First-principles data

r²SCAN+rVV10 run on Cs3Ta18W12Sn2Sb4 (C2/m) finished: energy of formation = -0.1 eV/atom
HSE run on barium metatantalate (BaTa2O6) (P4/mmm) finished: computed band gap = 3.7 eV; vs experimental value: BaTa2O6 (orthorhombic): band gap = 4.1 eV
r²SCAN run on BiCuS2 (P3m1), (01-11) slab finished: surface energy = 0.3 J/m2
r²SCAN run on Ru2B3 (P63/mmc) finished: density = 8.34 g/cm³, energy above competing phases = -27 meV/atom, cohesive energy = 6.59 eV/atom, states at Fermi level = 0.19 per eV per atom; vs experimental value: density = 8.32 g/cm³ (hexagonal, theoretical density from lattice)